crystal, space group, case, theory, remark, result
surface obtained from clean α-Al₂O₃(11̄02) by exchanging 4.1 O/nm² for 2 Cl apiece, -, "removal of one surface atom as AlCl3(g), 1.22 nm² supercell", HSE06//r2SCAN+rVV10, "not checked against measurements; a rebuilt layer, which a real surface needn't reach; an upper bound", "ΔE_rem (minimum over sites found, any ligands supplied by the surface) 2.64 eV"
short-circuited Ru(0001)/Pca2_1-Hf₀.₅Zr₀.₅O₂(111)/Ru(0001) heterostructure, -, "6 cation planes thick, ordered alloy, hcp Ru strained to fit the film, abrupt single-domain model, polarization counted from cubic fluorite, with Mg in place of all the outermost cations and 1 O removed for each outermost cation at its top interface", LDA on r2SCAN+rVV10 geometries, not checked against measurements, change in mean electron barrier of both interfaces on polarization reversal (Pup − P_down) -0.39 eV; up-polarity energy with respect to down polarity 0.01 J/m^2
amorphous GaZnO_x (Ga/Zn = 5/1), -, "O atom (bonded to 2 Ga and 1 Zn; 2.88 Å from the defect) at an O vacancy holding two H (charge 0; as two H on metals; the missing O was bonded to 3 Ga; nearest metals Ga at 1.8 Å, Ga at 2.1 Å, Ga at 2.2 Å, Ga at 3.1 Å and Zn at 3.4 Å)", r2SCAN meta-GGA, such values missed their lab check; a learned potential made the glass, ¹⁷O QCC (C_Q) 5.33 MHz; EFG asymmetry parameter η 0.61
lanthanum disilicide (LaSi₂), "I4₁/amd, tetragonal", C interstitial defect neighboring a vacant La site, r2SCAN + defect scattering theory, not checked against measurements, "Δρ0,avg/c in the dilute limit 31.6 μΩ cm per at.%; a-axis residual resistivity per atomic percent in the dilute limit 30.9 μΩ cm per at.%; dilute-limit defect resistivity per at.% for current along c 33.1 μΩ cm per at.%"
"Ca-Zr co-doped h-BN-like AlN (16.7% Ca, 16.7% Zr of cation sites), constrained to be planar", -, "in-plane cell vectors of the wurtzite phase's (0001) plane scaled by -1% biaxial strain, one special quasi-random Al₃₂Ca₈Zr₈N₄₈ cell", DFT (PBEsol), not checked against measurements, total energy relative to the wurtzite-structure film 321.7 meV per formula unit
bare GaN(10-10), -, "surface N atom (bonded to H and 3 Ga; level with the adsorbate-free surface's top heavy atom) beside reacted hexafluoroacetylacetone (enol) (split into C5HF6O2 (on Ga and N) and H (on N)), coverage 1.01 per nm²", PBEsol ΔSCF on r2SCAN+rVV10 geometries, "its lab check passed, but had no case like this; other products may be lower", "N 1s binding energy (referenced to the vacuum level of the adsorbate-free surface, calibrated to one measured line) 403.20 eV; N 1s binding energy shift relative to the substrate peak 1.12 eV"
interstitial oxygen in amorphous gallium zinc oxide (Ga:Zn = 1:1), -, -, HSE06 hybrid DFT, a learned potential made the glass; not checked against measurements; a lower hop is often missed, "standard deviation over sites of the lowest single-hop barrier (charge -2, the spare oxide ion moves on) 0.37 eV"
CH₃C(CH₃)NH adspecies on the Al termination of NiAl(100), -, -, RPBE//rev-vdW-DF2, the same calculation in rev-vdW-DF2 missed its lab check on binding energies, "ΔG of adsorption at 200 °C and a pressure of 10 Pa, harmonic adsorbate model -0.02 eV; ΔG of adsorption at 300 °C and a pressure of 10 Pa, harmonic adsorbate model 0.28 eV; ΔG of adsorption at 400 °C and a pressure of 10 Pa, harmonic adsorbate model 0.57 eV"
single Na atom adsorbed on Au(111), -, -, DFT (PBEsol), the same calculation in r2SCAN+rVV10 missed its lab check on barriers, Ea for hopping along the fast-diffusion direction 0.022 eV
2H-molybdenum disulfide, "P6₃/mmc, hexagonal", "F incorporated on the S sublattice neighboring Ta incorporated on the Mo sublattice, 2H, expt. lattice, 0 charge state", r2SCAN meta-GGA, "such values missed their lab check, which had only other elements", initial-state S 2p core-level binding energy shift relative to the pristine crystal for an atom 2.4 Å from the defect center -0.21 eV; Mo 3d binding-energy shift from the defect-free crystal in the initial-state approximation (average of 2 atoms 2.5 Å from the defect center) 0.23 eV; S 2p binding-energy shift from the defect-free crystal in the initial-state approximation (average of 2 atoms 2.6 Å from the defect center) -0.28 eV; S 2p binding-energy shift from the defect-free crystal in the initial-state approximation (average of 2 atoms 3.3 Å from the defect center) -0.23 eV; initial-state Mo 3d core-level binding energy shift relative to the pristine crystal for an atom 3.3 Å from the defect center -0.07 eV; initial-state Mo 3d core-level binding energy shift relative to the pristine crystal for an atom 3.4 Å from the defect center -0.07 eV
fluorine substituting for oxygen in amorphous InGaZnO₄, -, "O site, pre-defect bonds to In of 2.05/2.06/2.12 Å, EF = EC, vs. ½F₂ and ½O₂", DD-PBE0, a learned potential made the glass; not checked against measurements; one site in one model; includes a lasting rearrangement of the glass, formation energy at charge -1 0.90 eV
MgF2(110), -, "ligand transfer F* + In(CH3)3 → CH3* + InF(CH3)2, which hands CH3 to a top Mg atom (originally bonded to 5 F), 1.58 nm² cell", RPBE//r2SCAN+rVV10, r2SCAN+rVV10 missed its lab check on barriers; a higher saddle may lie on the way; no saddle was found; the ligand ends on another atom, "overall barrier height with desorption, max(Ej − Ei) for state j after state i 1.68 eV"